HSE06 at r2SCAN's lattice run on beta-Si3N4 (P63/m), Al on Si's site next to interstitial H, charge 0, C1 symmetry, local vibrational mode: the highest of 5, mainly a stretch of N-H (remark: rough, as the stretch pulls hard on its neighbours) finished: harmonic wavenumber = 2778 cm-1
HSE06 at r2SCAN's lattice run on monoclinic gallium oxide, C replacing O (CO), charge +4, at a 4-fold site of Ga and a 3-fold site of O, C1 symmetry, local vibrational mode: the 3rd highest of 3 found about its light atoms, mostly of atoms other than the defect's C (remark: its lab check passed, but had no case like this; further local modes may be missing) finished: harmonic wavenumber (80-site cell, one k-point) = 1109 cm-1
r2SCAN+rVV10 run on hydroxylated MgO(111), with 13.1 bridging OH per nm², band of the Hf-O stretch of O bonded to Hf and three Mg (mixed with the skeletal bend at Mg bonded to six O; bend of OH bonded to three Mg; one mode per cell) at the reacting site after the step O-H* + HfCl4 → O-HfCl3* + HCl, computational cell 0.9 nm² in area (remark: such values missed their lab check in r2SCAN+rVV10; the product may have lower forms) finished: harmonic wavenumber = 712 cm-1
rev-vdW-DF2 run on otherwise H-covered Ge(110), band of the scissor of AsH2 bonded to Ge (one mode per cell) at the reacting site after the step AsH3(g) → AsH2* + H* (at two bonded surface atoms (bare Ge and bare Ge)), 1.4 nm² cell (remark: the product may have lower forms) finished: harmonic wavenumber = 941 cm-1
DFT-r2SCAN run on m-hafnium oxide, Ba replacing Hf complexed with N replacing O (BaHf–NO), charge +3, at a 3-fold site of O, C1 symmetry, local vibrational mode: the 2nd highest of 2, mainly a stretch of O-N (remark: its lab check passed, but had no case like this) finished: harmonic wavenumber = 1181 cm-1, harmonic wavenumber (¹⁵N in place of ¹⁴N at the defect's N) = 1158 cm-1, harmonic wavenumber (¹⁸O in place of ¹⁶O at an O 1.28 Å from the defect's N) = 1155 cm-1
DFT-PBEsol run on clean Si(111)-2×2 with adatoms, band of the symmetric P-H stretch of PH2 bonded to Si (one mode per cell) at the reacting site after the step PH3(g) → PH2* + H* (at an adatom and the nearest rest atom (bare Si and bare Si)), computational cell 1.5 nm² in area (remark: the product may have lower forms) finished: harmonic wavenumber = 2272 cm-1
HSE06 at r2SCAN's lattice run on cubic indium oxide, Al replacing In complexed with C replacing O (AlIn–CO), charge +4, C1 symmetry, local vibrational mode: the highest of 7 found about its light atoms, mainly a stretch of O-C (remark: its lab check passed, but had no case like this; further local modes may be missing) finished: harmonic wavenumber = 1458 cm-1
RPBE at r2SCAN's lattice run on 4H-SiC (P63mc), interstitial C next to interstitial C, 4H polytype, charge +2, Cs symmetry, local vibrational mode: the 2nd highest of 4 finished: harmonic wavenumber = 1365 cm-1